DFT results

Calculations on trigonal Na2Pt2In (P-3m1, trigonal) with r²SCAN+rVV10 yield a net magnetization of 0.00 Bohr magnetons per atom.